DFT results

According to PET-OMat-S (machine-learned potential), Sn2Pb2SSe2Te (space group Pmmm) (remark: doubtful: the cell and its end members may not have kept one structure) has a ΔH_mix relative to Pb4SSe2Te (Pmmm) and Sn4SSe2Te (Pmmm) of 7.385 meV/atom.